orthorhombic SnZr3Si [Cmmm] was studied in DFT-PBEsol, where its density of states within about 0.2 eV of the Fermi energy equals 0.791 states/eV per atom.
monoclinic LuYSi2O7 [C2] was studied in MACE-MPA-0 (machine-learned potential), where its atomic volume equals 13 Å³ per atom.
Within DFT (LDA), cubic krypton [Fm-3m] (at 2 GPa) is found to have an atomic volume of 32 Å³ per atom.
Within SOGGA11, monoclinic SnGa2ZnN4 [Pm] is found to have a speed of sound (shear waves, polycrystal) of 3.453 km/s and an elastic Debye temperature θD of 496.4 K.
trigonal InWO4 [P-3m1] (-2% biaxial strain in the (10-10) plane) was studied in DFT-HSE06, where its calculated energy band gap equals 4.8 eV.
Within DFT-r2SCAN, cubic SnCd3Te4 [Pm-3m] is found to have a length of lattice vector a of 6.142 Å, a calculated density of 6.926 g/cc, a mean distance to the closest neighbouring atom of 3.071 Å, a minimum distance from Cd to its nearest neighbors of 3.071 Å and a maximum first-shell bond length around cadmium of 3.071 Å.
Within PET-OMat-S (machine-learned potential), trigonal ordered Cr3Sn0.5Si0.5 [P-3] is found to have a speed of sound (shear waves, polycrystal) of 3.776 km/s and an elastic Debye temperature θD of 537.5 K.
orthorhombic CrCu2SiSe4 [Pmn2_1] (+2.4% biaxial strain in the (100) plane) was studied in DFT-r2SCAN, where its atomic volume equals 22 Å³ per atom.